Simulation summary

According to HSE06+D3(BJ), Ga$_6$Se$_5$S (space group P3m1, no. 156) (uniaxial strain ε = +2.4% along [1$\bar{1}$00]) has a calculated lowest direct bandgap of 1.598 eV, a total energy per atom referenced to zero strain of 4.041 meV/atom and a uniaxial stress σ (positive in tension) of 2.326 GPa.
According to rev-vdW-DF2, MgTl2O2 (space group R-3m) has a bulk modulus of 43 GPa.